Calculated properties

compound  space group  theory  remark  highest zone-center phonon [cm-1]
Sn$_{3}$Ge$_{8}$Si  P3m1, trigonal  GFN1-xTB (tight binding)  without LO-TO splitting  321
ordered GaP$_{0.25}$As$_{0.75}$  I$\bar{4}$2m, tetragonal  PET-OMAD-S (machine-learned potential)  without LO-TO splitting  344
Sc$_{2}$YS$_{3}$  P$\bar{3}$m1, trigonal  HSE06  without LO-TO splitting  317
Zn$_{3}$LaSi  I4mm, tetragonal  HSE06  without LO-TO splitting  310
InHBr  C2/m, monoclinic  r2SCAN  without LO-TO splitting  4394
InAl3As4  I-42m  PBEsol  without LO-TO splitting  366
CdCu$_{2}$Cl$_{4}$  P$\bar{4}$2m, tetragonal  GFN1-xTB (tight binding)  without LO-TO splitting  255
Ga2B3As3Sb2  Imm2  PET-MAD-S 1.6 (machine-learned potential)  without LO-TO splitting  623